When trigonal SiO2(01-11) on hexagonal CdS(11-20) is calculated with r2SCAN+rVV10 with HSE06 band edges, the valence-band offset (film minus the substrate) is -2.11 eV and the conduction-band offset (film minus the substrate) is 3.56 eV. When a bcc K(110)/antifluorite Be2C(111) stack is calculated with r2SCAN+rVV10 (remark: this method failed a lab check: work of separation), the work of separation per unit area is 0.226 J m-2. We ran r2SCAN+rVV10 with HSE06 band edges on hexagonal MoS2(0001) on CsCl-type TlCl(110), fit 3 and found that its valence-band offset (film minus the substrate) is 0.324 eV and its conduction-band offset (film minus the substrate) is -0.495 eV. When Pt2Ge on an InGaP2(001) substrate is calculated with r2SCAN with HSE06 band edges (remark: this method failed a lab check: a barrier's change between two contacts on one III–V crystal; this method failed a lab check: a barrier's change between two nitrides or other such compounds on Si or Ge), the electron Schottky barrier is 1.09 eV and the hole Schottky barrier is 0.643 eV. We ran r2SCAN+rVV10 with HSE06 band edges on R32 Ni3Se2(10-11) on P42/mnm SnO2(110) (remark: this method failed a lab check: a barrier's change between two metals on one substrate) and found that its electron Schottky barrier is -0.246 eV and its hole Schottky barrier is 3.10 eV. When the cubic ScSb(100)/orthorhombic Sr2Ge(001) interface is calculated with r2SCAN+rVV10 with HSE06 band edges (remark: this method failed a lab check: a barrier's change between two metals on one substrate), the electron Schottky barrier is 0.633 eV and the hole Schottky barrier is 0.150 eV. When the 4H-SiC–a-Al0.5Si0.5N1.17 interface is calculated with r2SCAN (remark: a learned potential made the glass), the gate dielectric density is 2.80 g/cm3 and the insulator's high-frequency relative permittivity ε_∞ is 3.96. We ran r2SCAN+rVV10 with HSE06 band edges on fluorite CaF2(110) on tetragonal SnO2(110), fit 2 and found that its valence-band offset (film minus the substrate) is -1.79 eV and its conduction-band offset (film minus the substrate) is 4.85 eV. We ran r2SCAN+rVV10 with HSE06 band edges on the L21 Co2FeAl(111)/rock-salt MgO(100) interface, fit 2 (remark: this method failed a lab check: a barrier's change between two metals on one substrate) and found that its electron Schottky barrier is 3.00 eV and its hole Schottky barrier is 3.70 eV. When Pm-3m BaZrO3(100) on I4/m Ba2CaWO6(110) is calculated with r2SCAN+rVV10 with HSE06 band edges, the valence-band offset (film minus the substrate) is 0.324 eV and the conduction-band offset (film minus the substrate) is 0.759 eV. We ran r2SCAN+rVV10 on a rhombohedral AlF3(01-12)/trigonal GeO2(10-11) stack and found that its work of separation per unit area is 0.967 J m-2, its shortest interfacial contact distance is 1.71 Å and its interface dipole barrier is 2.05 eV. When a monoclinic ZnWO4(110)/X1-La2SiO5(10-1) stack is calculated with r2SCAN+rVV10, the work of separation per unit area is 1.05 J m-2, the shortest interfacial contact distance is 1.87 Å and the interface dipole barrier is 1.71 eV. When Fm-3m LiF(100) on Pmc21 InGaN2(010) [wurtzite (10-10)], fit 2 is calculated with r2SCAN+rVV10, the work of separation per unit area is 0.817 J m-2, the shortest interfacial contact distance is 2.01 Å and the interface dipole barrier is -1.09 eV. We ran r2SCAN+rVV10 on 2L-MoCu2Se4 (remark: this method failed a lab check: work of separation) and found that its separation energy per unit area is 0.320 J m-2. We ran r2SCAN+rVV10 on a cubic FeCo(110)/rock-salt MgO(100) stack, fit 2 and found that its shortest interfacial contact distance is 2.24 Å and its interface dipole barrier is 2.04 eV. When a c-BN(111)A/rhombohedral B(10-11) stack, fit 4 is calculated with r2SCAN+rVV10, the work of separation per unit area is 4.46 J m-2, the shortest interfacial contact distance is 1.41 Å and the interface dipole barrier is 2.26 eV. We ran r2SCAN+rVV10 with HSE06 band edges on cubic CuCl(110) on cubic Y2O3(110) and found that its valence-band offset (film minus the substrate) is 2.42 eV and its conduction-band offset (film minus the substrate) is -0.898 eV. When a fcc Ag(111)/tetragonal NiSi3P4(102) stack is calculated with r2SCAN+rVV10 (remark: this method failed a lab check: work of separation), the work of separation per unit area is 1.50 J m-2. We ran dielectric-dependent PBE0 on amorphous Al0.5Hf0.5O1.07N0.46 on GaN (remark: a learned potential made the glass) and found that its computed band gap of the dielectric is 4.77 eV. When the cubic TaN(100)/zircon-type HfSiO4(110) interface is calculated with r2SCAN+rVV10 with HSE06 band edges (remark: this method failed a lab check: a barrier's change between two metals on one substrate), the electron Schottky barrier is 1.50 eV and the hole Schottky barrier is 5.79 eV. We ran r2SCAN+rVV10 on a hexagonal WS2(0001)/tetragonal CuInSe2(110) stack and found that its work of separation per unit area is 0.237 J m-2, its shortest interfacial contact distance is 3.28 Å and its interface dipole barrier is -0.0426 eV. We ran r2SCAN+rVV10 on Fm-3m SrO(100) on Fm-3m Rb2TeCl6(100) and found that its work of separation per unit area is 0.220 J m-2, its shortest interfacial contact distance is 2.79 Å and its interface dipole barrier is -0.487 eV. We ran r2SCAN on Ca4Ag4Bi2O9 (space group P-3) (NSP calculation) and found that its ΔH_f is -1.67 eV/atom. We ran r2SCAN+rVV10 with HSE06 band edges on cubic SrF2(110) on CaFe2O4-type SrY2O4(001), fit 2 and found that its valence-band offset (film minus the substrate) is -3.62 eV and its conduction-band offset (film minus the substrate) is 0.148 eV. We ran r2SCAN+rVV10 with HSE06 band edges on the orthorhombic Cu3Ge(100)/rosiaite-type PbSb2O6(11-20) interface (remark: this method failed a lab check: a barrier's change between two metals on one substrate) and found that its electron Schottky barrier is 1.17 eV and its hole Schottky barrier is 2.05 eV. When P63/mmc MoS2(0001) on R-3c Al2O3(0001), fit 2 is calculated with r2SCAN+rVV10, the work of separation per unit area is 0.472 J m-2, the shortest interfacial contact distance is 2.68 Å and the interface dipole barrier is -0.386 eV. When Fm-3m CaF2(110) on Cmcm La3TaO7(001), fit 2 is calculated with r2SCAN+rVV10 with HSE06 band edges, the valence-band offset (film minus the substrate) is -3.32 eV and the conduction-band offset (film minus the substrate) is 1.24 eV. When a hexagonal C(0001)/trigonal MgCl2(0001) stack is calculated with r2SCAN+rVV10, the shortest interfacial contact distance is 3.41 Å and the interface dipole barrier is -0.0892 eV. When a fcc Pt(111)/hexagonal Ti2InN(0001) stack, fit 2 is calculated with r2SCAN+rVV10, the work of separation per unit area is 6.14 J m-2, the shortest interfacial contact distance is 2.43 Å and the ΔΦ (film relative to the substrate) is 0.937 eV. When Au/Os is calculated with r2SCAN, the γ_int is 1.50 J m-2 and the interfacial work of separation is 2.59 J m-2. When P63/mmc Ti(10-10) on I4/m Hf5Te4(110) is calculated with r2SCAN+rVV10, the work of separation per unit area is 2.45 J m-2, the shortest interfacial contact distance is 2.73 Å and the ΔΦ (film relative to the substrate) is 0.555 eV. When P4/nmm PbBrF(001) on R-3m KHoS2(10-14) is calculated with r2SCAN+rVV10 with HSE06 band edges (remark: 4f levels left out), the valence-band offset (film minus the substrate) is -1.38 eV and the conduction-band offset (film minus the substrate) is -1.30 eV.